DFT results

o-hafnia (No. 29), C atom occupying an O lattice site paired with the H interstitial, charge 0, spin 1/2, on the O site with 3 Hf at a mean 2.10 Å, about C1 symmetry, nucleus: O with 4 Hf at 2.14 to 2.28 Å and 1 H at 2.34 Å, 2.73 Å from the atom with the most spin
functional: DFT-HSE06
remark: this charge is never the stable one; the electron may be partly the host's own
isotropic ¹⁷O hyperfine constant A_iso: -8.26 MHz
axial component of the ¹⁷O hyperfine tensor, (A∥ − A_iso)/2: -3.35 MHz
¹⁷O CQ: -1.43 MHz
ηQ: 0.34
spin density integrated over the atom's Voronoi cell: 0.020 electrons
s-orbital spin population in the atom's PAW sphere: 0.001 electrons